First-principles data

Within HSE06, the H interstitial near the SiO<sub>2</sub>/4H-SiC(1-100) interface (2.9 Å into the 4H-SiC from interface 1, bonded to 1 C + 1 Si at charge +1, bonded to 3 Si at charge -1) (remark: one site in one model; a metastable level; its depth differs with its charge; this method missed its lab check; includes rebonding) is found to have an ε<sub>vert</sub>(-1 → 0) − E<sub>VBM</sub> of 4H-SiC of 0.59 eV, a structural relaxation energy after vertical charging, q = -1 to q = 0 of 0.73 eV and a mass-weighted displacement ΔQ between charge states 0 and -1 of 6.0 amu^½ Å.